Task: estimate the r²SCAN result for silicon on a rhodium site at an antiphase domain boundary lying on (110) in RhAl (rhodium aluminide) (Pm3̄m, cubic) (shift vector 1/2[11̄1], laterally offset from the ideal fault structure).
Answer: Bader charge of Si at the site nearest the fault plane -0.94 e, nearest-neighbor distance of Si on the site nearest the fault plane 2.523 angstrom, Q_Bader(Si), far from the fault -1.22 e, nearest-neighbor distance of Si far from the fault 2.619 angstrom and V_rel (far from the fault) 3.1 Å^3